compound; space group; system; functional; remark; result
Sc3FeIn3Ge2; P31m; neutral Sc-on-Ge antisite, 27-atom cell, from the pure elements; PBEsol; -; energy of formation 3.15 eV
Mg5HfAu6; P-1; neutral Mg vacancy (site 3 of 3), 24-atom cell, from the pure elements; PBEsol; -; energy of formation 1.91 eV
Pd6NiAu2Sn6; P3m1; Sn-site In (In(Sn)) (site 4 of 6), 1 in 18; r2SCAN; -; substitution energy E_sub -0.29 eV
IrCo6; P-6m2; -; PBEsol; -; incompressibility 248 GPa
TiMnO4; Cccm; neutral missing Ti atom (V(Ti)), 36-atom cell; HSE06; doubtful; "net spin magnetisation per cell 14 Bohr magnetons; largest local magnetic moment (spin contribution) 2.738 Bohr magnetons"
KGeNO(100) surface; Pca21; 5.7 Å film; HISS+SOC; -; electron affinity (EA) 1.29 eV
Hf3Sb; I-4; (100) surface, 11.1 Å film; TM; -; calculated band-gap energy 0.00 eV
WMoSe3Te; Pmm2; -; r2SCAN+rVV10; -; "calculated widest band gap in the vicinity of the Fermi level 0.781 eV; calculated gap between the highest occupied and lowest unoccupied levels 0.781 eV"
Zr2WSi2; P4/mbm; -; HSE06; -; density of states N(E) averaged over approximately EF ± 0.4 eV 0.276 states/eV per atom
Nb2FeB2; P4/mbm; -; r2SCAN; doubtful; ΔHf -0.65 eV/atom
La3IrAu; Cmcm; (110) surface, 11.9 Å film; r2SCAN; -; calculated band-gap energy 0.00 eV
Ac2NOCl; P3m1; neutral native N interstitial (N(i)), 30-atom cell, from the pure elements; r2SCAN; -; energy of formation 1.68 eV
TaSnPtS6; -; neutral missing S atom (V(S)) (next to 1 Pt and 2 Sn) in a sheet, 27-atom cell; r2SCAN; -; density of states N(E) averaged over approximately EF ± 0.4 eV 0.248 states/eV per atom
Ni8P; I4/mmm; -; PBEsol; -; "density of states N(E) averaged over approximately EF ± 0.2 eV 1.256 states/eV per atom; spin polarization near EF -40.62 %; Voigt–Reuss–Hill shear modulus 80.09 GPa; Hill Young's modulus EH 215.8 GPa; second-order elastic constant C11 385.4 GPa; second-order elastic constant C12 121.2 GPa"
Sc4InAlN6; P2/m; Al-site Pb (Pb(Al)), 1 in 4; PET-OMat-S (machine-learned potential); -; substitution energy E_sub 4.99 eV
WB; C2/c; -; HSEsol; -; density of states N(E) averaged over approximately EF ± 0.4 eV 0.298 states/eV per atom
SrLaAsS; R3m; (11-20) surface, 8.6 Å film; SCAN+rVV10; -; electron affinity (EA) 2.63 eV
LiScRhSb; F-43m; Pd substituting for Rh, 1 in 8; HSE06; -; "calculated widest band gap in the vicinity of the Fermi level 1.028 eV; calculated gap between the highest occupied and lowest unoccupied levels 0.000 eV"
MnC2O6; R-3; 2D slab, 1 layer; rVV10; -; "orientationally averaged effective hole mass (harmonic average) 1.395 mₑ; largest local magnetic moment (spin contribution) 2.572 Bohr magnetons"
Mg6IrPd2(10-10) surface; P-3m1; 7.9 Å film; HSE06; doubtful; density of states N(E) averaged over approximately EF ± 0.2 eV 0.333 states/eV per atom
Li3AlGa2O6(010) surface; Cm; 9.2 Å film; HSE12; -; calculated smallest direct gap 4.052 eV
Hf2TiNbN4(100) surface; I-4m2; 4.4 Å film; PBEsol; doubtful; electron work function 2.79 eV
MoSeTe; P63mc; sheet, 1 layer; rev-vdW-DF2; doubtful; valence band maximum below the vacuum level 4.99 eV
Cr2MnZnF8; C2/m; -; PBEsol; not the ground state; effective mass of electrons 0.75 mₑ